Simulation summary

When a (112̄0) slab of CSTi₂ (P6₃/mmc, No. 194) (7.9 Å thick film) is calculated with r2SCAN, the surface energy is 2.36 J/m2.
When Pb₄Se₅Sn (R3̄m, No. 166) is calculated with r2SCAN (remark: doubtful: it includes the strain energy of another functional's geometry), the heat of formation is -0.62 eV/atom.
When a nanosheet of diantimony tritelluride (Sb₂Te₃) (R3̄m, No. 166) (1-layer slab) is calculated with PBEsol+D3(BJ), the computed E_g (direct) is 0.951 eV.
We ran CHGNet 0.3.0 (machine-learned potential) on N₈TiY₇ (Fmm2, No. 42) (short dopant–dopant distance) and found that its pairwise interaction energy ΔE_int (positive = repulsive) is -0.053 eV.
When a F substitutional on O (F_{O}) in MgO₂Zn (R3̄m, No. 166) (1 in every 14 substituted) is calculated with PBE, the energy of substitution is 0.87 eV.
We ran PBE+D3(BJ) on a (112̄0) slab of Al₃NP₂ (P3m1, No. 156) (7.2 Å thick film) and found that its computed E_g (direct) is 1.690 eV.
We ran PBEsol on a (001) slab of Cu2Sb-type manganese aluminum germanide (5.8 Å thick film) and found that its highest spin moment of any atom is 2.106 μB.
We ran PBEsol on a nanosheet of SbScSeTe₂ and found that its cell parameter a is 4.060 Å and its separation of the outermost nuclei along the surface normal is 6.828 Å.
When a (101) slab of bismuth oxytelluride (Bi₂O₂Te) (I4/mmm, No. 139) (3.8 Å thick film) is calculated with PBE, the E_vac − E_VBM is 4.57 eV.
When a (112̄0) slab of AlCSiTa (R3m, No. 160) (7.6 Å thick film) is calculated with r2SCAN, the DOS within ~0.2 eV of E_F is 0.191 states/eV per atom.
When a (001) slab of wolframite-type scandium orthotantalate (10.2 Å thick film) is calculated with LDA, the E_vac − E_CBM is 3.82 eV.
When the (11-20) surface of Li2F (P-3m1) (7.2 Å film) is calculated with PBEsol, the DOS within ~0.2 eV of E_F is 0.197 states/eV per atom.